DFT results

Task: estimate the HISS result for SrMnZrN3 [P21/m].
Answer: magnetic moment per atom 0.47 μB per atom

Q: What does HSE06 give for Mn2Ga2Se5 [P-3m1] (remark: not the ground state)?
A: The magnetic moment per atom is 1.11 μB per atom.

Q: What does vdW-DF give for the (11-20) face of NiF$_{3}$ [R-3, No. 148] (9.6 Å film)?
A: The magnetic moment per atom is 0.25 μB per atom.

Task: estimate the vdW-DF-cx result for Sn$_{2}$MnO$_{2}$Cl$_{2}$ [C2/m, No. 12] (remark: not the ground state).
Answer: magnetic moment per atom 0.71 μB per atom

Q: What does LDA give for Ni6ZnGe [P4/mmm]?
A: The magnetic moment per atom is 0.06 μB per atom.

Q: What does HLE17 give for the (100) face of HfFeMnSi$_{2}$ [I-4m2, No. 119] (3.7 Å film)?
A: The magnetic moment per atom is 0.91 μB per atom.

Q: What does MS-B86bl give for the (001) face of MnCaF$_{6}$ [Fm-3m, No. 225] (12.1 Å film)?
A: The magnetic moment per atom is 0.38 μB per atom.

Q: What does v2-sregTM give for a slab model of the (100) surface of PtCo$_{2}$Fe (about 7 Å thick)?
A: The magnetic moment per atom is 1.74 μB per atom.